Computed values

CuMnSb (I-4m2), +2.25% (110) biaxial strain, out-of-plane dimension fixed / DFT-PBEsol / magnetic moment 0.00 μB/atom
PdCo2GeSi2 (P4mm), pressure: 4 GPa / rVV10 / magnetic moment 0.08 μB/atom
Mn2VSbS5, freestanding sheet / MS2 / magnetic moment 1.31 μB/atom
Fe2CoNi (P2/m) / DFT-PBEsol / magnetic moment 1.75 μB/atom
NaNi3F7 (Imma) / DFT-r2SCAN / magnetic moment 0.00 μB/atom
Suzuki-type Li6CoCl8 / DFT-PBE / magnetic moment 0.20 μB/atom
PdCo3 (Pmmm) / DFT-PBEsol / magnetic moment 1.37 μB/atom
Na2FeCdAs2 (P-4m2), spins ferromagnetic / DFT-PBE / magnetic moment 0.58 μB/atom
MnNiB2P2 (P1), at the lattice parameters of MnIrB2P2 / DFT-PBE / magnetic moment 0.51 μB/atom
GdCr4Si2 (P4_2/mnm) / PBE+U / magnetic moment 1.02 μB/atom
CrCuSeTe (P3m1) / DFT-HSE06 / magnetic moment 0.75 μB/atom
CoIr3Ni2Si3 (I-4m2) / DFT (LDA) / magnetic moment 0.15 μB/atom
SrCoTeO2 (P4/mmm) / DFT-PBE / magnetic moment 0.00 μB/atom
Sr2Ni2GeO7 (P21) / DFT-r2SCAN / magnetic moment 0.00 μB/atom
ErTlSeTe (R3m) / DFT-r2SCAN / magnetic moment 0.74 μB/atom
BaSrRuTiO6 (P4_2/mmc) / DFT-PBEsol (remark: doubtful) / magnetic moment 0.02 μB/atom